gas-phase dissociative electron attachment e⁻ + Si(NMe2)3(OMe) → Si(NMe2)2(OMe) + NMe2⁻ | ωB97M-V//ωB97X-D3(BJ) (remark: not checked against measurements) | thermochemical threshold energy at 0 K 3.91 eV
gas-phase ion-pair formation e⁻ + HfCp(NMe2)2 → HfCp(NMe2)⁺ (rearranged) + NMe2⁻ + e⁻ | B2GP-PLYP-D3(BJ)//ωB97X-D3(BJ) (remark: not checked against measurements) | thermochemical threshold energy at 0 K 8.98 eV
Br-loss channel forming SeBr⁻ in DEA to gaseous SeBr2 | ωB97M-V//ωB97X-D3(BJ) (remark: not checked against measurements) | thermochemical threshold energy at 0 K -0.52 eV
the gas-phase dissociative ionization e⁻ + SnPhCl3 → SnPhCl2 + Cl⁺ + 2 e⁻ | B2GP-PLYP-D3(BJ)//ωB97X-D3(BJ) (remark: not checked against measurements) | thermochemical threshold energy at 0 K 16.59 eV
loss of Cl⁻ from NbCl5(NH3) on gas-phase electron attachment to leave neutral NbCl4(NH3) | B2GP-PLYP-D3(BJ)//ωB97X-D3(BJ) (remark: not checked against measurements) | thermochemical threshold energy at 0 K -0.42 eV
gas-phase dissociative electron attachment e⁻ + SiMe3Br → SiMe3⁻ + Br | CCSD(T)//ωB97X-D3(BJ) (remark: not checked against measurements) | thermochemical threshold energy at 0 K 3.39 eV
gas-phase dissociative ionization e⁻ + CrO2H(OiPr) → CrO2H + OiPr⁺ (rearranged) + 2 e⁻ | r2SCAN-D4//ωB97X-D3(BJ) (remark: not checked against measurements; the double hybrid and the other functionals disagree) | thermochemical threshold energy at 0 K 9.62 eV
gas-phase dissociative electron attachment e⁻ + PHEt → PEt⁻ + H | B2GP-PLYP-D3(BJ)//ωB97X-D3(BJ) (remark: not checked against measurements) | thermochemical threshold energy at 0 K 2.47 eV
dissociative electron attachment to gas-phase Ru(NH2)2 producing Ru(NH2)⁻ and NH2 | B2GP-PLYP-D3(BJ)//ωB97X-D3(BJ) (remark: not checked against measurements; a ground state's spin is unsure) | thermochemical threshold energy at 0 K 2.48 eV
the gas-phase dissociative ionization e⁻ + Ir(OAc) → Ir + OAc⁺ (rearranged) + 2 e⁻ | r2SCAN-D4//ωB97X-D3(BJ) (remark: not checked against measurements; a ground state's spin is unsure) | thermochemical threshold energy at 0 K 11.00 eV
gas-phase dissociative electron attachment e⁻ + InMe2(CH2Ph) → InMe(CH2Ph) + CH3⁻ | ωB97M-V//ωB97X-D3(BJ) (remark: not checked against measurements) | thermochemical threshold energy at 0 K 2.63 eV
gas-phase ion-pair formation e⁻ + Mg(iPr-amd)2 → Mg(iPr-amd)⁺ + iPr-amd⁻ + e⁻, iPr-amd: N,N'-diisopropylacetamidinato | PBE0-D3(BJ)//ωB97X-D3(BJ) (remark: not checked against measurements) | thermochemical threshold energy at 0 K 8.37 eV
gas-phase ion-pair formation e⁻ + Mg(OH)(OMe) → Mg(OMe)⁺ + OH⁻ + e⁻ | B2GP-PLYP-D3(BJ)//ωB97X-D3(BJ) (remark: not checked against measurements) | thermochemical threshold energy at 0 K 10.25 eV
I-loss channel forming MoI4⁻ in DEA to gaseous MoI5 | PBE0-D3(BJ)//ωB97X-D3(BJ) (remark: not checked against measurements) | thermochemical threshold energy at 0 K -2.24 eV
gas-phase dissociative electron attachment e⁻ + Ti(NMe2)2(OH)2 → Ti(NMe2)2(OH)⁻ + OH | r2SCAN-D4//ωB97X-D3(BJ) (remark: not checked against measurements; a ground state's spin is unsure) | thermochemical threshold energy at 0 K 4.91 eV
dissociative electron ionisation of an isolated RhI4 molecule giving neutral RhI3, I⁺ and 2 outgoing electrons | PBE0-D3(BJ)//ωB97X-D3(BJ) (remark: not checked against measurements; includes a large, rough spin-orbit shift; a ground state's spin is unsure) | thermochemical threshold energy at 0 K 11.91 eV